Q: What does r2SCAN+rVV10 give for a freestanding HfO2 membrane with (100) faces and 5 cation layers, derived from the centrosymmetric Pbcn polymorph (indices in the a, b, c = 4.9, 5.7, 5.2 Å setting, adsorbate-free) (remark: not checked against measurements)?
A: The mean bond length in cation plane 1 from each surface, averaged over both sides is 2.010 Å, the mean bond length in cation plane 2 from each surface, averaged over both sides is 2.081 Å and the mean bond length in cation plane 3 from each surface, averaged over both sides is 2.081 Å.

Task: estimate the r2SCAN+rVV10 result for a slab model of the tetragonal Hf0.5Zr0.5O2 (112) surface (P42/nmc, free-standing, 8 cation layers) (indexing basis (a, b, c) = (3.6, 3.6, 5.2) Å, interleaved Hf and Zr planes, ε_∥ = +3% (biaxial), both faces bare) (remark: not checked against measurements; it may have no barrier to the lower form; only metastable).
Answer: mean bond length in cation plane 1 from each surface, averaged over both sides 2.042 Å, mean bond length in cation plane 2 from each surface, averaged over both sides 2.104 Å, mean bond length in cation plane 3 from each surface, averaged over both sides 2.159 Å and mean bond length in cation plane 4 from each surface, averaged over both sides 2.149 Å